Sc4MgH6 (I4/mmm) by r2SCAN → ΔEf -0.62 eV per atom
ScRu2Be (Fm-3m) by r2SCAN → ρ_calc 7.88 g/cm³, cohesive energy per atom 5.26 eV per atom, density of states at the Fermi level 0.69 per eV per atom
AgNO3 (P212121) by the learned potential PET-MAD, at its own relaxed structure and not DFT's → average atomic volume at the MLIP-relaxed geometry 13.16 Å3/atom, formation energy after relaxation with a machine-learned potential only -0.280 eV per atom, energy relative to competing phases after MLIP-only relaxation 17 meV atom⁻¹
AsRb₂Te₂ (P1̄, No. 2) by r2SCAN+rVV10 → total magnetic moment per atom 0.00 Bohr magnetons per atom